First-principles data

A Zn atom (bonded to 4 O; 3.98 Å from the defect) at interstitial H (charge -1; as H on metal; nearest metals In at 1.8 Å, Zn at 1.9 Å, Zn at 2.1 Å, Zn at 2.3 Å and In at 3.2 Å) in amorphous phase of InGaZnO4 (3 K/ps quench) was studied in r²SCAN (remark: not checked against measurements; a learned potential made the glass; usually not the lowest form at this charge; includes a lasting rearrangement of the glass; without the cell's charged background, about 0.2 eV higher per unit of positive charge; with the core hole its sign may differ), where its initial-state chemical shift of the Zn 1s binding energy from its mean in the defect-free film equals 0.20 eV and its initial-state zinc 1s core-electron binding energy minus that of the same atom without the defect equals 0.22 eV.

Within r²SCAN, a Zn atom (bonded to 4 O; 3.18 Å from the defect) at interstitial H (charge -1; as H on metal; nearest metals Ga at 1.6 Å, In at 2.2 Å, Zn at 3.2 Å, Zn at 3.3 Å and Zn at 3.3 Å) in amorphous mixed oxide of indium, gallium and zinc in the atomic proportions 3:1:2 (remark: not checked against measurements; a learned potential made the glass; usually not the lowest form at this charge; without the cell's charged background, about 0.2 eV higher per unit of positive charge; with the core hole its sign may differ) is found to have an initial-state chemical shift of the Zn 1s binding energy from its mean in the defect-free film of -0.07 eV and an initial-state zinc 1s core-electron binding energy minus that of the same atom without the defect of 0.04 eV.

A Zn atom (bonded to 4 O; 2.55 Å from the defect) at interstitial H (charge +1; as a hydroxyl; nearest metals Zn at 2.2 Å, Zn at 2.4 Å, Ga at 2.4 Å, Zn at 2.5 Å and Zn at 2.5 Å) in amorphous mixed oxide of indium, gallium and zinc in the atomic proportions 1:3:2 was studied in r²SCAN (remark: not checked against measurements; a learned potential made the glass; without the cell's charged background, about 0.2 eV higher per unit of positive charge; with the core hole its sign may differ), where its initial-state chemical shift of the Zn 1s binding energy from its mean in the defect-free film equals 0.32 eV and its initial-state zinc 1s core-electron binding energy minus that of the same atom without the defect equals 0.43 eV.

A Zn atom (bonded to 4 O; 3.37 Å from the defect) at an O vacancy holding one H (charge +1; as H on metal; the missing O was bonded to 3 In and 1 Zn; nearest metals Zn at 1.9 Å, In at 2.2 Å, In at 2.6 Å, In at 2.7 Å and Zn at 2.7 Å) in a-InZnO (In:Zn = 1:1) was studied in r²SCAN (remark: not checked against measurements; a learned potential made the glass; without the cell's charged background, about 0.2 eV higher per unit of positive charge; with the core hole its sign may differ), where its initial-state chemical shift of the Zn 1s binding energy from its mean in the defect-free film equals 0.32 eV and its initial-state zinc 1s core-electron binding energy minus that of the same atom without the defect equals -0.02 eV.

Within r²SCAN, a Zn atom (neighbours O at 1.93, 2.01 and 2.03 Å; H at 1.67 Å; nearest metal Zn at 2.74 Å; 1.67 Å from the defect) at an O vacancy holding one H (charge +1; as H on metal; the missing O was bonded to 1 In, 1 Ga and 2 Zn; nearest metals Zn at 2.0 Å, Zn at 2.0 Å, Ga at 2.2 Å, In at 2.9 Å and Zn at 3.1 Å) in amorphous mixed oxide of indium, gallium and zinc in the atomic proportions 2:1:2 (remark: not checked against measurements; a learned potential made the glass; includes a lasting rearrangement of the glass; without the cell's charged background, about 0.2 eV higher per unit of positive charge; with the core hole its sign may differ) is found to have an initial-state chemical shift of the Zn 1s binding energy from its mean in the defect-free film of 1.00 eV and an initial-state zinc 1s core-electron binding energy minus that of the same atom without the defect of 0.81 eV.

Within r²SCAN, a Zn atom (with a share of the trapped electrons; neighbours O at 2.04, 2.11, 2.29 and 2.44 Å; nearest metal Ga at 2.44 Å; 5.19 Å from the defect) at an O vacancy holding one H (charge -1; as H on metal; the missing O was bonded to 2 Ga and 1 Zn; nearest metals Ga at 1.8 Å, Zn at 1.9 Å, Ga at 2.7 Å, Ga at 3.1 Å and Ga at 3.4 Å) in amorphous mixed oxide of indium, gallium and zinc in the atomic proportions 1:1:4 (remark: not checked against measurements; a learned potential made the glass; it may ionize in a larger cell; metals trap two of the electrons, and in HSE06 such forms are almost never as stable as charge +1; without the cell's charged background, about 0.2 eV higher per unit of positive charge; with the core hole its sign may differ) is found to have an initial-state chemical shift of the Zn 1s binding energy from its mean in the defect-free film of 0.46 eV and an initial-state zinc 1s core-electron binding energy minus that of the same atom without the defect of 0.16 eV.

Within r²SCAN, a Zn atom (neighbours O at 1.95, 1.96 and 1.97 Å; H at 1.64 Å; nearest metal Zn at 2.77 Å; 1.64 Å from the defect) at interstitial H (charge -1; as H on metal; nearest metals Zn at 1.6 Å, Zn at 1.7 Å, Ga at 2.3 Å, Zn at 2.9 Å and Zn at 3.0 Å) in amorphous mixed oxide of indium, gallium and zinc in the atomic proportions 1:3:6 (remark: not checked against measurements; a learned potential made the glass; usually not the lowest form at this charge; without the cell's charged background, about 0.2 eV higher per unit of positive charge; with the core hole its sign may differ) is found to have an initial-state chemical shift of the Zn 1s binding energy from its mean in the defect-free film of 0.12 eV and an initial-state zinc 1s core-electron binding energy minus that of the same atom without the defect of 0.20 eV.

Within r²SCAN, a Zn atom (neighbours O at 1.93, 1.96, 1.96 and 2.06 Å; nearest metal Zn at 2.63 Å; 2.61 Å from the defect) at interstitial H (charge +1; as a hydroxyl; nearest metals Zn at 2.4 Å, Zn at 2.5 Å, Zn at 2.6 Å, In at 2.7 Å and Zn at 2.8 Å) in amorphous In-Zn oxide (In:Zn = 1:3) (remark: not checked against measurements; a learned potential made the glass; includes a lasting rearrangement of the glass; without the cell's charged background, about 0.2 eV higher per unit of positive charge; with the core hole its sign may differ) is found to have an initial-state chemical shift of the Zn 1s binding energy from its mean in the defect-free film of -0.24 eV and an initial-state zinc 1s core-electron binding energy minus that of the same atom without the defect of -0.57 eV.

Within r²SCAN, a Zn atom (bonded to 4 O and 1 H; to 4 O without the defect; 2.12 Å from the defect) at interstitial H (charge -1; as H on metal; nearest metals Zn at 1.6 Å, Zn at 1.9 Å, Zn at 2.1 Å, Zn at 2.3 Å and Zn at 3.0 Å) in amorphous mixed oxide of indium, gallium and zinc in the atomic proportions 2:1:3 (remark: not checked against measurements; a learned potential made the glass; usually not the lowest form at this charge; without the cell's charged background, about 0.2 eV higher per unit of positive charge; with the core hole its sign may differ) is found to have an initial-state chemical shift of the Zn 1s binding energy from its mean in the defect-free film of -0.11 eV and an initial-state zinc 1s core-electron binding energy minus that of the same atom without the defect of -0.03 eV.

A Zn atom (with a share of the trapped electrons; neighbours O at 1.95, 2.09 and 2.10 Å; nearest metal Zn at 2.46 Å; 3.05 Å from the defect) at interstitial H (charge -1; as a hydroxyl; nearest metals Zn at 2.5 Å, Zn at 2.6 Å, Zn at 2.7 Å, Zn at 3.0 Å and Zn at 3.0 Å) in a-GaZnO (Ga:Zn = 1:5) was studied in r²SCAN (remark: not checked against measurements; a learned potential made the glass; it may ionize in a larger cell; metals trap two of the electrons, and in HSE06 such forms are almost never as stable as charge +1; without the cell's charged background, about 0.2 eV higher per unit of positive charge; with the core hole its sign may differ), where its initial-state chemical shift of the Zn 1s binding energy from its mean in the defect-free film equals -0.02 eV and its initial-state zinc 1s core-electron binding energy minus that of the same atom without the defect equals 0.82 eV.

Within r²SCAN, a Zn atom (bonded to 4 O; 3.68 Å from the defect) at interstitial H (charge -1; as a hydroxyl; nearest metals Zn at 2.3 Å, Zn at 2.4 Å, Zn at 2.5 Å, In at 2.8 Å and Zn at 3.0 Å) in a-InZnO (In:Zn = 1:2) (remark: not checked against measurements; a learned potential made the glass; metals trap two of the electrons, and in HSE06 such forms are almost never as stable as charge +1; without the cell's charged background, about 0.2 eV higher per unit of positive charge; with the core hole its sign may differ) is found to have an initial-state chemical shift of the Zn 1s binding energy from its mean in the defect-free film of 0.02 eV and an initial-state zinc 1s core-electron binding energy minus that of the same atom without the defect of 0.02 eV.

A Zn atom (bonded to 4 O; 3.00 Å from the defect) at interstitial H (charge +1; as a hydroxyl; nearest metals Zn at 2.2 Å, Zn at 2.3 Å, Zn at 2.4 Å, In at 2.8 Å and In at 2.9 Å) in amorphous mixed oxide of indium, gallium and zinc in the atomic proportions 5:1:6 was studied in r²SCAN (remark: not checked against measurements; a learned potential made the glass; without the cell's charged background, about 0.2 eV higher per unit of positive charge; with the core hole its sign may differ), where its initial-state chemical shift of the Zn 1s binding energy from its mean in the defect-free film equals 0.19 eV and its initial-state zinc 1s core-electron binding energy minus that of the same atom without the defect equals 0.20 eV.

Within r²SCAN, a Zn atom (bonded to 4 O; to 5 O without the defect; 2.01 Å from the defect) at an O vacancy holding two H (charge +2; as one H on metal and a hydroxyl; the missing O was bonded to 1 In, 1 Ga and 2 Zn; nearest metals In at 1.8 Å, Zn at 2.0 Å, Zn at 2.2 Å, Ga at 2.4 Å and Zn at 3.6 Å) in amorphous mixed oxide of indium, gallium and zinc in the atomic proportions 2:1:1 (remark: not checked against measurements; a learned potential made the glass; without the cell's charged background, about 0.2 eV higher per unit of positive charge; with the core hole its sign may differ) is found to have an initial-state chemical shift of the Zn 1s binding energy from its mean in the defect-free film of 0.14 eV and an initial-state zinc 1s core-electron binding energy minus that of the same atom without the defect of 0.43 eV.

A Zn atom (bonded to 4 O; 3.61 Å from the defect) at interstitial H (charge -1; as a hydroxyl; nearest metals Ga at 2.3 Å, In at 2.4 Å, In at 2.4 Å, Zn at 2.5 Å and Ga at 2.5 Å) in amorphous mixed oxide of indium, gallium and zinc in the atomic proportions 2:2:1 was studied in r²SCAN (remark: not checked against measurements; a learned potential made the glass; it may ionize in a larger cell; metals trap two of the electrons, and in HSE06 such forms are almost never as stable as charge +1; without the cell's charged background, about 0.2 eV higher per unit of positive charge; with the core hole its sign may differ), where its initial-state chemical shift of the Zn 1s binding energy from its mean in the defect-free film equals -0.51 eV and its initial-state zinc 1s core-electron binding energy minus that of the same atom without the defect equals 0.01 eV.